First-principles data

Formula & System & Method & Remark & E_seg at the most stable site (reference: most stable site in bulk Cu, negative = bound) [eV] \\
\hline
Ti at the Σ9 (114)[1-10] symmetric tilt grain boundary in fcc Cu & 0.92 solute atoms per nm² & RPBE & the same calculation in r2SCAN missed its lab check; a lower structure may exist & -0.33 \\